At the r²SCAN+rVV10 level, tris(tert-butoxy)(hydroxy)silane adsorbed on a full inhibitor layer of (dimethylamino)trimethylsilane (bound by SiMe3(NMe2) → SiC5H14N* + ½ H2; 2.0 per nm²) on clean Mo(110) surface (1.54 nm² cell) shows a shortest distance from the molecule's H to an inhibitor's C of 2.34 Å, a height of the precursor's Si above the undisturbed layer's top heavy atom of 1.7 Å and a net Bader charge of the adsorbed molecule of -0.02 e.